Computed values

monoclinic Sc5ZrN4 (C2/m, #12), (11-2)-oriented surface by r2SCAN → work function 2.6 eV